{"formula": "ScBiO3", "sg": "No. 161", "xc": "HSE06 on r2SCAN+rVV10 geometries", "calculated band gap [eV]": 4.2}
{"formula": "polar orthorhombic (Pca21) ZrO2 with Gd on 6.25% of the cation sites and compensating vacancies on 1.56% of the O sites", "case": "(111) film at -1% biaxial strain, one quasi-random Zr30Gd2O63 cell, uniform polarization reversal through the tetragonal structure", "xc": "HSE06 on r2SCAN+rVV10 geometries", "remark": "4f levels left out", "calculated band gap (at the transition state) [eV]": 5.3}
{"formula": "AlN:Lu (8.33 cat%), layered hexagonal structure with the layers fixed flat", "case": "-2% biaxial strain relative to the wurtzite phase's (0001) plane, one Al44Lu4N48 SQS cell", "xc": "HSE06 on r2SCAN+rVV10 geometries", "remark": "this method missed its lab check", "calculated band gap (counting any defect levels) [eV]": 4.1}
{"formula": "Hf0.5Zr0.5O2 (Pca2₁) doped with C at 3.12% of the cation sublattice", "case": "fully relaxed, one Zr16Hf15CO64 SQS, uniform shift-across (SA) switching path through Pbcm, O passing through the cation planes", "xc": "HSE06 on r2SCAN+rVV10 geometries", "calculated band gap (at the transition state) [eV]": 5.0}